Simulation summary

With optPBE-vdW, we obtain for Al<sub>8</sub>Cu<sub>3</sub>NiRu<sub>4</sub> (Amm2, #38) a density of states within about 0.4 eV of the Fermi level of 0.356 states/eV per atom.
With PBEsol, we obtain for PdIrHf<sub>2</sub>Si<sub>2</sub> (P2<sub>1</sub>/m, #11) a density of states within about 0.4 eV of the Fermi level of 0.511 states/eV per atom and an energy relative to the P21/c order of 8.063 meV/atom.
With MS-B86bl, we obtain for Rh<sub>2</sub>MnMg (R-3m, #166) a density of states within about 0.4 eV of the Fermi level of 0.574 states/eV per atom and a largest spin moment on one atom of 3.676 μB.
Calculations on C<sub>12</sub>H<sub>12</sub>Br<sub>4</sub>CuN<sub>2</sub> (P-1, #2) with r²SCAN+D3(BJ)-ATM (remark: doubtful: a missing or small moment may come from starting with too little spin, or none) yield a density of states within about 0.4 eV of the Fermi level of 0.087 states/eV per atom.
Calculations on CuAuLi8 (I41/a) (+1% biaxial strain in the (001) plane) with PBEsol yield a density of states within about 0.4 eV of the Fermi level of 0.373 states/eV per atom, an energy relative to the unstrained cell of 0.356 meV/atom and a mean in-plane stress, positive in tension of 0.321 GPa.
Calculations on GaFeMo (Imm2, #44) (↑↑ spin arrangement) with HSE06 (remark: doubtful: it relaxed to a cell whose proportions differ from the given one's by over 8%) yield a density of states within about 0.4 eV of the Fermi level of 0.430 states/eV per atom, a spin polarisation near the Fermi level of -29.77 % and a largest spin moment on one atom of 3.074 μB.
Calculations on Mo<sub>7</sub>W<sub>5</sub> (P2/m, #10) ((001) biaxial strain, ε = -1%) with r²SCAN-L (remark: doubtful) yield a density of states within about 0.4 eV of the Fermi level of 0.542 states/eV per atom.
Calculations on PbSn<sub>3</sub>Cu<sub>2</sub> (Pn-3m, #224) with HISS (remark: doubtful) yield a density of states within about 0.4 eV of the Fermi level of 0.469 states/eV per atom.
Calculations on NiCuO<sub>2</sub> (Pmmm, #47) (under uniaxial strain of +0.5% in the [010] direction) with r2SCAN yield a density of states within about 0.4 eV of the Fermi level of 0.495 states/eV per atom, an energy relative to the unstrained cell of 0.144 meV/atom and a uniaxial stress, positive in tension of 1.002 GPa.
With PBEsol, we obtain for CsVAs2Se7 (C2) a density of states within about 0.4 eV of the Fermi level of 0.287 states/eV per atom.
Calculations on Re<sub>2</sub>W<sub>2</sub>S<sub>5</sub>Te<sub>3</sub> (P3m1, #156) ((0001) biaxial strain, ε = -1%) with LDA yield a density of states within about 0.4 eV of the Fermi level of 0.333 states/eV per atom.
Calculations on PdPt<sub>2</sub>Co<sub>5</sub> (R3m, #160) (FM) with PBEsol yield a density of states within about 0.4 eV of the Fermi level of 1.050 states/eV per atom, a spin polarisation near the Fermi level of -61.99 % and a largest spin moment on one atom of 1.873 μB.
Calculations on YFeZn5 (P4/mmm) with HSE06 (remark: not the ground state) yield a density of states within about 0.4 eV of the Fermi level of 0.448 states/eV per atom and a largest spin moment on one atom of 2.966 μB.
With PBEsol, we obtain for LiNa<sub>2</sub>SbS<sub>4</sub> (I-4, #82) (I-4-ordered, unlike-pair fraction 33%) a density of states within about 0.4 eV of the Fermi level of 0.620 states/eV per atom and an energy relative to the I-4 order with 100% unlike pairs of 240.3 meV/atom.
Calculations on Al<sub>2</sub>CuO<sub>4</sub> (Fd-3m, #227) (at 3 GPa) with r2SCAN yield a density of states within about 0.4 eV of the Fermi level of 0.422 states/eV per atom, a spin polarisation near the Fermi level of -96.61 % and a largest spin moment on one atom of 0.668 μB.
With r²SCAN+rVV10, we obtain for TaWS2Te2 (P3m1) (-3.6% biaxial strain in the (0001) plane) (remark: doubtful: the average over energy may be far from the value at the Fermi level itself, and can even change the other way) a density of states within about 0.4 eV of the Fermi level of 0.488 states/eV per atom.
Calculations on CrNb<sub>2</sub>Ta<sub>3</sub>C<sub>6</sub> (P3m1, #156) with r2SCAN yield a density of states within about 0.4 eV of the Fermi level of 0.305 states/eV per atom, a spin polarisation near the Fermi level of -2.23 % and a largest spin moment on one atom of 2.496 μB.
With PBEsol, we obtain for CoPt4Ni3Si4 (Pm) (+3% biaxial strain in the (001) plane, other dimensions held) a density of states within about 0.4 eV of the Fermi level of 0.357 states/eV per atom, an energy relative to the unstrained cell of 31.65 meV/atom and a mean in-plane stress, positive in tension of 12.53 GPa.
With LDA, we obtain for SnTeSe (P3m1) a density of states within about 0.4 eV of the Fermi level of 0.356 states/eV per atom.
With r2SCAN, we obtain for MnH2 (I4/mmm) (remark: not the ground state) a density of states within about 0.4 eV of the Fermi level of 0.256 states/eV per atom, a largest spin moment on one atom of 3.376 μB and an orbital moment of the most magnetic element of 0.005 μB.
Calculations on Ni<sub>15</sub>CoFe<sub>4</sub> (P4/mmm, #123) (at 3 GPa) with r2SCAN yield a density of states within about 0.4 eV of the Fermi level of 0.709 states/eV per atom, a spin polarisation near the Fermi level of -59.89 % and a largest spin moment on one atom of 3.195 μB.
Calculations on In<sub>2</sub>Ir (Fddd, #70) ((001) biaxial strain, ε = +1.5%) with PBEsol yield a density of states within about 0.4 eV of the Fermi level of 0.545 states/eV per atom, an energy relative to the unstrained cell of 5.916 meV/atom and a mean in-plane stress, positive in tension of 3.154 GPa.
With r²SCAN-L, we obtain for AsO<sub>2</sub> (Pmna, #53) (at 1.5 GPa) a density of states within about 0.4 eV of the Fermi level of 0.023 states/eV per atom.
Calculations on Pt<sub>2</sub>VS<sub>6</sub> (R-3, #148) (treated as non-magnetic) with r2SCAN yield a density of states within about 0.4 eV of the Fermi level of 0.761 states/eV per atom.